When Ru_Sr in cubic SrTiO3 is calculated with r2SCAN with HSE06 band edges (remark: further charges may be stable; The perfect crystal gains by a distortion that a defect or a carrier set off in the larger supercell, so it is probably unstable at 0 K, and these numbers are for the undistorted form), the unpaired-spin count for q = +3 is 1, the unpaired-spin count for q = +1 is 1, the unpaired-spin count for q = 0 is 0.00 and the unpaired-spin count for q = -2 is 0.00.
When the TiCoP(001) surface (#62) (top layer Co, then P) is calculated with r2SCAN, the work function Φ is 4.19 eV.
When S_Cd in ordered CdSe0.25S0.75 (#31) (site 2a at 0 0.82 0.48) is calculated with r2SCAN+rVV10 with HSE06 band edges, the (-1/-2) level relative to the valence band maximum is 1.78 eV and the (-1/-2) level's depth below the conduction band minimum is 0.26 eV.
We ran r2SCAN on N on O's site next to N on O's site in InGaZnO4 (P2/m) (an ordered alloy) (remark: the host may rearrange around N_O(+2)) and found that its binding energy (N_O⁰ + N_O⁺² ⇌ (N_O–N_O)⁺², positive means attraction) is 2.41 eV.
When the Ag2AlBO4(123) surface (#82) (top layer O, then Ag (out of AgO) and Ag and, on the other side, top layer O (out of AgO), then O, BO, Al and Ag) is calculated with r2SCAN, the γ_avg is 0.73 J/m^2, the energy of occupied surface states above the valence band maximum is 0.29 eV and the mean surface stress (f_xx + f_yy)/2 (tension positive) is 0.9 N/m.
We ran r2SCAN on the Ca5Pt2(001) surface (#15) (top layer Ca, then Ca and CaPt) and found that its work function Φ is 2.77 eV.
We ran HSE06 on the SrSc2O4(100) surface (#63) (top layer SrSc2O4, then SrSc2O4, from the bulk band edges) and found that its CBM depth below vacuum is 1.64 eV.
When Ge_P in CaIr2P2 (#154) (in the growth that favours it most) is calculated with r2SCAN with HSE06 band edges, the ΔE_f(q = 0) with the Fermi energy at the VBM is 0.58 eV and the ΔE_f(q = -1) with the Fermi energy at the VBM is 0.58 eV.
We ran r2SCAN on the Sr2IrPd3Sn4(101) surface (#115) (top layer half a layer of Sr, then PdSn) and found that its work function Φ is 2.88 eV.
We ran r2SCAN with HSE06 band edges on S_O in anticotunnite Li2O (in the growth that favours it most) (remark: further charges may be stable) and found that its ΔH_f (E_F = E_VBM + E_g/2) is 1.94 eV.
We ran HSE06 on the (10-12) surface of BaAg2S2 (P-3m1) (ending in S over Ag, from the bulk band edges) and found that its CBM depth below vacuum is 3.11 eV.
When the ferroelectric Sn2P2S6(011) surface (top layer half a layer of Sn, then S, from the bulk band edges) is calculated with HSE06, the CBM depth below vacuum is 2.93 eV.
We ran r2SCAN with HSE06 band edges on Va_O in AlVO4 (#2) (site 2i at 0.16 0.37 0.67) (remark: further charges may be stable) and found that its (+2/+1) level relative to the valence band maximum is 2.10 eV, its (+2/+1) level's depth below the conduction band minimum is 2.62 eV, its (+1/0) level relative to the valence band maximum is 3.54 eV and its (+1/0) level's depth below the conduction band minimum is 1.17 eV.
When the Ba2Gd(BO3)2Cl(100) surface (#11) (top layer O, then Ba, from the bulk band edges) is calculated with HSE06, the ionization potential is 6.63 eV.
We ran r2SCAN with HSE06 band edges on La_i in CaFe2O4-type BaLa2O4 (remark: further charges may be stable) and found that its unpaired-spin count for q = +3 is 0.00 and its unpaired-spin count for q = +2 is 1.
We ran r2SCAN on a dilute Te impurity in ε-Fe2N-type W2C (remark: it replaces W; with a chemical potential of 0.0 eV for the replaced atom) and found that its enthalpy of dissolution of the solute from its elemental form is 5.23 eV.